Calculations on manganese rhenium nitride (Mn3ReN4) [Cmcm] with DFT-r2SCAN yield a calculated density of 8.31 g cm⁻³, a decomposition energy (negative if stable) of 28 meV/atom, an atomization energy per atom of 4.98 eV per atom and a DOS at EF of 0.22 per eV per atom.
Calculations on LiFe2VO6 [R3] with r2SCAN+U yield a calculated density of 4.46 g cm⁻³ and a decomposition energy (negative if stable) of 89 meV/atom.
Calculations on copper titanium bromide (CuTiBr6) [P-421m] with r2SCAN+rVV10 yield a calculated density of 4.01 g cm⁻³, a decomposition energy (negative if stable) of 49 meV/atom, an atomization energy per atom of 3.19 eV per atom and a DOS at EF of 0.36 per eV per atom.
With r2SCAN+rVV10, we obtain for CsAs4O6F [C2/m] a calculated density of 4.30 g cm⁻³, a decomposition energy (negative if stable) of 11 meV/atom and an atomization energy per atom of 4.14 eV per atom.
Calculations on Re3Os [Pm-3m] with DFT-PBE yield a calculated density of 20.99 g cm⁻³, an atomization energy per atom of 7.94 eV per atom and a DOS at EF of 0.89 per eV per atom.
Calculations on Na3B5O9 [P1] with DFT-r2SCAN yield a calculated density of 2.52 g cm⁻³, a decomposition energy (negative if stable) of 49 meV/atom and an atomization energy per atom of 5.97 eV per atom.
Calculations on YMnCo4 intermetallic [F-43m] with DFT-r2SCAN yield a calculated density of 7.53 g cm⁻³, an atomization energy per atom of 4.50 eV per atom and a DOS at EF of 1.11 per eV per atom.
Calculations on Zr2Cu7 intermetallic [C2/m] with DFT-r2SCAN yield a calculated density of 8.42 g cm⁻³, an atomization energy per atom of 4.46 eV per atom and a DOS at EF of 0.64 per eV per atom.